{"compound": "Zr₂Nb₃Fe₇", "space_group": "P-3m1", "system": "double counting: fixed, bands: pbesol, kelvin: 600", "method": "PBEsol+DMFT at 600 K with a fixed double counting, paramagnetic", "DMFT bandgap E_g in the PM phase [eV]": 0.0, "m*/m_band (DMFT)": 1.73, "electronic specific heat coefficient γ per formula unit from dynamical mean-field theory [mJ/(mol K²)]": 88.5, "DMFT long-time local moment along one axis in the paramagnetic state, maximum over sites [Bohr magnetons]": 0.73, "largest single-axis instantaneous local moment from dynamical mean-field theory [Bohr magnetons]": 1.94}
{"compound": "SrCaSn", "space_group": "Pnma", "method": "r2SCAN", "calculated band gap [eV]": 0.60}
{"compound": "LuTiO3", "space_group": "Cc", "method": "r²SCAN+U", "shear modulus [GPa]": 68, "E [GPa]": 180}
{"compound": "NiCr₃O₆", "space_group": "R3", "method": "HSE06", "volume per atom [Å³/atom]": 9.6}